{"compound": "clean tungsten (110) surface", "system": "reaction [C6H5S]* + HfCl4 → Cl* + [C6H5S]HfCl3* at a full inhibitor layer of benzenethiol (bound by PhSH → C6H5S* + ½ H2; 2.0 per nm²), less one molecule per cell,, 1.48 nm² cell, gas at 10 Pa", "method": "transition-state theory on optB88-vdW//r²SCAN+rVV10", "remark": "not checked against measurements; a higher saddle may lie on the way; with estimated vibrations", "log10 of the rate constant of the reaction from the adsorbed state in s⁻¹ (250 °C)": 5.2}
{"compound": "a-HfO2 with a surface OH coverage of 6.7 per nm²", "system": "reaction Hf(NO3)4 → Hf(NO3)3* + NO3* at a full inhibitor layer of acetic acid (bound by AcOH + OH* → C2H3O2* + H2O; 6.7 per nm²), less one molecule per cell,, 1.19 nm² cell", "method": "optB88-vdW//r²SCAN+rVV10", "remark": "not checked against measurements; one patch of a glass that a learned potential made", "reaction energy (from the separated reactants to the adsorbed products) [eV]": -0.53}